## trigonal Al$_6$Cu$_3$Ag in P3m1
PBEsol results
DOS near E$_F$ (about ±0.4 eV): 0.281 states/eV per atom

## orthorhombic SnHgAg$_2$Se$_2$Te$_2$ in Fmm2, Bi$_{\mathrm{Hg}}$ center, 1 out of 4
rev-vdW-DF2 results
DOS near E$_F$ (about ±0.4 eV): 0.164 states/eV per atom

## hexagonal AlMgCa in P$\bar{6}$2m, In$_{\mathrm{Al}}$ center (next to 6 Ca and 3 Mg), 1 out of 9
PBEsol results
DOS near E$_F$ (about ±0.4 eV): 0.533 states/eV per atom

## orthorhombic NiZrSi in Imm2
vdW-DF-C09 results
DOS near E$_F$ (about ±0.4 eV): 0.584 states/eV per atom

## orthorhombic Al$_5$Rh$_6$Ti in Cmmm
PBEsol results
DOS near E$_F$ (about ±0.4 eV): 0.497 states/eV per atom

## fluorite-type Sn$_2$Pt in Fm$\bar{3}$m, Cd$_{\mathrm{Pt}}$ center, 1 out of 8
r2SCAN results
remark: doubtful
DOS near E$_F$ (about ±0.4 eV): 0.403 states/eV per atom

## rhombohedral Zr$_3$Y$_5$N$_8$ in R$\bar{3}$m, V$_{\mathrm{Y}}^{0}$ center (site 1 of 3), supercell of 32 atoms
v2-sregTM results
DOS near E$_F$ (about ±0.4 eV): 0.138 states/eV per atom

## γ1-Al$_4$Cu$_9$
r2SCAN results
DOS near E$_F$ (about ±0.4 eV): 0.176 states/eV per atom

## Heusler Ni$_2$MgSb, Ag$_{\mathrm{Ni}}$ center, 1 out of 16
rVV10 results
DOS near E$_F$ (about ±0.4 eV): 0.445 states/eV per atom

## rhombohedral GaNi$_2$GeO$_6$ in R3
LDA results
DOS near E$_F$ (about ±0.4 eV): 0.276 states/eV per atom
spin polarization ratio near the Fermi energy: 67.50 %
largest local spin magnetic moment μ$_{spin}$: 1.169 Bohr magnetons

## tetragonal Ru$_3$MoSi$_2$ in P4/mmm, Co$_{\mathrm{Ru}}$ center (13-fold site), 1 out of 12
GAM results
DOS near E$_F$ (about ±0.4 eV): 0.467 states/eV per atom

## Mg9AgIn2 in P4/mmm, neutral Ag vacancy, 48-atom cell
LDA results
DOS near E$_F$ (about ±0.4 eV): 0.389 states/eV per atom

## orthorhombic Al$_2$GaCuIr$_2$Ti$_3$ in Amm2
MS-PBEl results
DOS near E$_F$ (about ±0.4 eV): 0.487 states/eV per atom

## hexagonal Mo$_3$K$_2$As$_3$ in P$\bar{6}$m2, Mo$_{\mathrm{i}}^{0}$ center, supercell of 32 atoms
LDA results
DOS near E$_F$ (about ±0.4 eV): 0.480 states/eV per atom

## rhombohedral ordered HfGa$_{0.5}$Al$_{1.5}$ in R$\bar{3}$m
WC results
DOS near E$_F$ (about ±0.4 eV): 0.365 states/eV per atom

## monoclinic Zr$_5$C$_4$N in C2/m, O$_{\mathrm{C}}$ center (site 2 of 2), 1 out of 12
HSE06 results
DOS near E$_F$ (about ±0.4 eV): 0.173 states/eV per atom

## hexagonal Mo$_5$W$_2$C$_7$ in P$\bar{6}$m2, Ta$_{\mathrm{Mo}}$ center (site 1 of 3), 20% Ta doping
MGGAC results
DOS near E$_F$ (about ±0.4 eV): 0.255 states/eV per atom

## Rh2CuAgAl8 in P-1
PBEsol results
remark: doubtful
DOS near E$_F$ (about ±0.4 eV): 0.267 states/eV per atom

## orthorhombic Cu$_5$Pd$_3$ in Cmmm
PBEsol results
DOS near E$_F$ (about ±0.4 eV): 0.575 states/eV per atom

## Ba2CuGe3 in Fmmm, neutral Ge vacancy (site 2 of 2), 24-atom cell
HSE06 results
DOS near E$_F$ (about ±0.4 eV): 0.314 states/eV per atom

## trigonal ZrHfN in P3m1, F$_{\mathrm{N}}$ center, 1 out of 9
optB88-vdW results
DOS near E$_F$ (about ±0.4 eV): 0.707 states/eV per atom

## tetragonal In$_8$N$_3$As$_5$ in I$\bar{4}$m2, Se$_{\mathrm{As}}$ center (site 1 of 2), 1 out of 10
PBEsol results
DOS near E$_F$ (about ±0.4 eV): 0.146 states/eV per atom

## tetragonal Ir$_2$TaTi in P4/mmm
r2SCAN results
DOS near E$_F$ (about ±0.4 eV): 0.514 states/eV per atom

## monoclinic AlB$_3$N$_3$As in Pm, V$_{\mathrm{N}}^{0}$ center (site 1 of 3), supercell of 32 atoms
LDA results
DOS near E$_F$ (about ±0.4 eV): 0.129 states/eV per atom